Simulation summary

Within DD-r2SCAN, a Tc_Zr center in monoclinic ZrO2 [P21/c] (M_tot = 2 μ_B at q = -3, M_tot = 1 μ_B at q = -4, metastable state at q = -3) (remark: one charge is never the lowest (negative U); such values missed their lab check) is found to have an E(q = -3, R_eq of q = -4) − E(q = -3, R_eq of q = -3) of 1.52 eV and an E(q = -4, R_eq of q = -3) − E(q = -4, R_eq of q = -4) of 0.86 eV.
The (O_i–Al_Zn) defect complex in InGaZnO4 [P2/m] (cation-ordered structure, total magnetic moment 0 μB for q = +1 and 1 μB for q = 0, metastable configuration at q = +1) was studied in HISS (remark: a lower electronic state was found; one charge is never the lowest (negative U); such values missed their lab check), where its E(q = +1, R_eq of q = 0) − E(q = +1, R_eq of q = +1) equals 3.19 eV, its S (q = +1, from the q = 0 geometry) equals 54, its energy of the effective phonon mode at charge +1, 1D configuration coordinate for the +1/0 transition equals 58 meV and its energy of the effective phonon mode at charge 0, 1D configuration coordinate for the +1/0 transition equals 38 meV.
The (O_i–H_i) defect complex in β-Ga2O3 [C2/m] (total magnetization (μB): 0 for q = +1, 1 for q = 0) was studied in HISS (remark: a lower electronic state was found; one charge is never the lowest (negative U); from an extrapolated curve; such values missed their lab check), where its E(q = 0, R_eq of q = +1) − E(q = 0, R_eq of q = 0) equals 5.96 eV.
Within HSE06, a W_Al center in sapphire (Al2O3) (total magnetization (μB): 2 for q = -1, 1 for q = -2) (remark: one charge is never the lowest (negative U); a lower state was found; such values missed their lab check) is found to have an E(q = -1, R_eq of q = -2) − E(q = -1, R_eq of q = -1) of 2.58 eV, a S (q = -1, from the q = -2 geometry) of 69, an energy of the effective phonon mode at charge -1, 1D configuration coordinate for the -1/-2 transition of 34 meV, an E(q = -2, R_eq of q = -1) − E(q = -2, R_eq of q = -2) of 1.09 eV, a S (q = -2, from the q = -1 geometry) of 27 and an energy of the effective phonon mode at charge -2, 1D configuration coordinate for the -1/-2 transition of 30 meV.